hafnium platinum sulfide HfPtS4 (space group P2/m, no. 10), (001)-plane biaxial strain: +1.6%, cell clamped out of plane; MACE-MPA-0+D3(BJ) (machine-learned potential); E_strain: 4.133 meV atom⁻¹; mean in-plane stress σ∥ (positive = tensile): 1.990 GPa